First-principles data

Calculations on orthorhombic Pb2TiSnO6 (space group Pmm2, no. 25) with PBEsol yield a lattice parameter along the a axis of 3.995 Å, a unit-cell parameter b of 7.928 Å, a lattice constant c of 4.150 Å, a calculated density of 8.551 g/cm^3, a mean nearest-neighbour distance of 2.045 Å and a minimum first-shell distance around Sn of 2.005 Å.

With PET-MAD-S 1.6 (machine-learned potential), we obtain for monoclinic ordered Ga0.5Al1.5O3 (space group Cm, no. 8) (-1% biaxial strain parallel to (100)) a ΔE vs. the undeformed cell of 2.028 meV atom⁻¹ and a mean in-plane stress σ∥ (positive = tensile) of -3.280 GPa.

Calculations on Li4TaCo3O8 (space group R-3m) (-4.5% uniaxial strain along [0001], other dimensions held) with PBEsol yield a largest local spin magnetic moment μ_spin of 2.674 μB and a longitudinal stress in uniaxial tension (+) or compression (−) of -10.92 GPa.

With PBE, we obtain for orthorhombic ordered Sr3Si0.5Ge0.5O (space group Imm2, no. 44) an average volume per atom of 26.2 Å^3/atom.

Calculations on GeSi3 (space group Pmm2) (at 3 GPa) with PBEsol yield an average volume per atom of 20.1 Å^3/atom.

With PET-MAD-S 1.6 (machine-learned potential), we obtain for cubic RbMgF3 (space group Pm-3m, no. 221) (at the lattice parameters of KMgF3) a polycrystalline P-wave velocity of 6.442 km/s, a polycrystalline shear wave velocity of 3.711 km/s and a Debye temperature ΘD from the average sound velocity of 527.7 K.

Calculations on ReSSe (space group P-6m2) with LDA yield a DOS within ~0.2 eV of EF of 0.867 states/eV per atom.

With LDA, we obtain for hexagonal ordered W0.5Mo0.5BiI (space group P-6m2, no. 187) an average volume per atom of 24.5 Å^3/atom.

With PET-OMat-S (machine-learned potential), we obtain for rhombohedral Hf2Zr2N3 (space group R3m, no. 160) (remark: without LO-TO splitting) an ω_max(Γ) of 531 cm-1.

Calculations on orthorhombic Ba2Sr2V3O10 (space group Fmm2, no. 42) with PBE+U yield a net magnetization of 0.18 μ_B/atom.

Calculations on cubic Zn6WO8 (space group Fm-3m, no. 225) with r²SCAN+rVV10 yield an average volume per atom of 10.7 Å^3/atom.

Calculations on trigonal ordered In0.5Ga0.5S0.5Se0.5 (space group P3m1, no. 156) with PBE+D3(BJ) yield an E_form of -0.57 eV per atom.